[r2SCAN + T-matrix and Boltzmann transport] 3C-SiC [F-43m], Ga on C's site, charge +2, 3 unpaired electrons, no free-carrier scattering, 1e20 defects/cm³, 300 K, relaxation-time approximation (remark: this method missed its lab check on dopants that give free carriers; the defect's scattering is probably a little low; leaves out scattering by the defect's spin or reorientation; may not be converged in the phonon mesh): frequency below which phonons carry 50% of the heat = 2.0 THz, phonon mean-free-path threshold below which 50% of heat conduction occurs = 2400 nm
[r2SCAN + T-matrix and Boltzmann transport] C [Fd-3m], interstitial H, neutral, 1 unpaired electron, 1e20 defects/cm³, 300 K, relaxation-time approximation (remark: this method missed its lab check; leaves out scattering by the defect's spin or reorientation): frequency below which phonons carry 50% of the heat = 8.5 THz, phonon mean-free-path threshold below which 50% of heat conduction occurs = 870 nm